Computed values

* ZrSn2GeO8 [I-4]: PBEsol ρ 6.717 g cm⁻³, mean nearest-neighbour (NN) spacing 1.933 angstrom, unit-cell parameter a 4.989 angstrom, unit cell dimension c 10.51 angstrom, average distance d_avg from Zr to the 4 nearest atoms 2.078 angstrom, average distance d_avg from Sn to the 4 nearest atoms 2.088 angstrom
* alpha-quartz germanium dioxide [P3₂21]: r²SCAN computed energy gap 4.1 eV; vs measured: band gap 6.6 eV (hexagonal, quartz type)
* V₆FeNi [Pm-3], Mn-for-Fe substitution, 1 in 4: revTPSS mean density of states in a window of roughly ±0.4 eV centred on EF 1.004 states/eV per atom
* Ti₆CN₅ [C2/m], (100) facet, 13.6 Å film: PBE E_vac − EF 3.0 eV
* 2H-SiC [P63mc], (10-10) surface, 16.0 Å film, hydrogen-capped: WC CBM depth below vacuum 2.5 eV
* L10 AgAu: PW91 mean atomic volume 18 Å³/atom
* SnGeS₂Se₂ [Pm]: MACE-MPA-0+D3(BJ) (machine-learned potential) lowest ω_opt(Γ) (< 0 if imaginary) 69.06 cm⁻¹
* ZrTi2N3 [Immm], (010) surface, 4.4 Å film: PBE mean density of states in a window of roughly ±0.2 eV centred on EF 0.528 states/eV per atom
* Ni₂MnGa [I4/mmm], (100) facet, 3.7 Å film: LDA (remark: doubtful: it includes the strain energy of another functional's geometry) E_surf 2.3 J m⁻²
* aluminum tantalate [Pbcn], (010) facet, 16.9 Å film: PBEsol IP 7.1 eV
* Sr₂FeO₃Cl [P4/nmm], N-for-O substitution (next to 2 Fe), 8.33% N: PBEsol unit-cell parameter a 3.862 angstrom, unit cell dimension c 14.36 angstrom, average distance from the dopant site to its 2 nearest neighbors 1.867 angstrom, relative change in volume per atom -0.385 %
* willemite-II Si3N4 [I-43d], Al substituting for Si, 1 in 12: r²SCAN cell spin magnetic moment 1 Bohr magnetons, maximum site-projected spin moment 0.038 Bohr magnetons
* Ta₂W₃Mo [Cmm2]: PBEsol unit-cell parameter a 3.175 angstrom, b lattice parameter 4.545 angstrom, unit cell dimension c 13.49 angstrom
* AgBiMo₂O₈ [I-4], Pb-for-Ag substitution, 1 in 4: PBEsol (remark: doubtful) cell spin magnetic moment 1 Bohr magnetons
* rhombohedral boron carbide [R-3m], neutral C monovacancy (2-fold site), 60-atom cell, C-rich: SevenNet-l3i5 (machine-learned potential) formation energy 0.9 eV
* SnSiO₄ [C222₁]: r²SCAN (remark: doubtful: it includes the strain energy of another functional's geometry) E_form -2.2 eV atom⁻¹
* Ti₄C₃N [Pm-3m]: AM05 mean atomic volume 10 Å³/atom
* niobium phosphide [I4₁md]: PBE mean atomic volume 16 Å³/atom
* InAlPSb [R3m]: PBE unit-cell parameter a 3.805 angstrom, unit cell dimension c 21.65 angstrom
* LiCr₃O₈ [Pnnm], neutral Cr monovacancy (4-fold site), 48-atom cell: r²SCAN (remark: not the ground state) average displacement of first-nearest-neighbor atoms away from the defect site -0.148 angstrom, maximum host-atom displacement 1.069 angstrom
* breithauptite (nickel antimonide), Ge-for-Sb substitution, 1 in 16: optB88-vdW mean density of states in a window of roughly ±0.4 eV centred on EF 0.542 states/eV per atom
* CsLaS₂ [R-3m], Sb-for-S substitution, 1 in 14: MACE-MPA-0 (machine-learned potential) ΔE_sub 3.1 eV
* CdZnS₂ [P3m1], (11-20) facet, 3.9 Å film: revPBE IP 6.2 eV
* Zn₂SeTe [R3m], neutral Se monovacancy, 28-atom cell: r²SCAN average displacement of first-nearest-neighbor atoms away from the defect site -0.003 angstrom, maximum host-atom displacement 0.854 angstrom
* orthorhombic lanthanum gallate, (100) facet, 5.5 Å film: PBE CBM depth below vacuum 2.5 eV
* CdSn2Te3 [P-3m1], (10-10) surface, 7.8 Å film: WC E_surf 0.4 J m⁻²
* Rh2O3(II)-type alumina, (010) facet, 4.8 Å film: PBE+D3(BJ) CBM depth below vacuum 3.8 eV; vs measured: Al2O3 (amorphous): electron affinity 3 eV
* PdNi4 [C2/m], (100) surface, 10.8 Å film: MEAM (force field) E_surf 1.8 J m⁻²
* SnHfS₃ [Pnma], (010) facet, 3.7 Å film: LDA CBM depth below vacuum 4.5 eV
* Al₂GaP₂As [P3m1], (11-20) facet, 3.9 Å film: PBEsol IP 5.7 eV
* LaBa₂TaO₆ [C2/m]: PW91 (remark: doubtful: it includes the strain energy of another functional's geometry) E_form -3.2 eV atom⁻¹
* Cd₂Mg₅Zn₃Te₁₀ [Pm]: SevenNet-l3i5 (machine-learned potential) bulk elastic modulus 36 GPa